crystal  space group  case  functional  remark  result  measured
(11-20) Mo₂N surface  R-3m  5.8 Å thick layer  GGA-PBEsol  -  surface energy 2.95 J/m²  -
(001) Th2S3-type Ti₂O₃ surface  -  8.2 Å thick layer  GGA-PBEsol  -  work function 3.77 eV  Ti2O3 (R-3c): work function 3.9 eV (single crystal, (10-12) face, UHV cleaved)
Te₅Se  C2  -  PET-OMAD-S+D3(BJ) (machine-learned potential)  -  volume 28.2 Å³ per atom  -
SnSSe  C2/m  -  rev-vdW-DF2  doubtful  hole mass (harmonic mean over directions) 0.780 m_e  -
BeCdHgSe₃  P3m1  -  r²SCAN  -  volume 24.9 Å³ per atom  -
(11-20) WC-type MoN surface  -  5.7 Å thick layer  GGA-PBEsol  -  density of states within about 0.2 eV of the Fermi level 0.487 states/eV per atom  -
(001) Li₄RhH₄ surface  I4/m  6.0 Å thick layer  r²SCAN  doubtful: it includes the strain energy of another functional's geometry  surface energy 0.67 J/m²  -
(001) Hf₂Au surface  I4/mmm  17.3 Å thick layer  GGA-PBEsol  -  work function 4.13 eV  -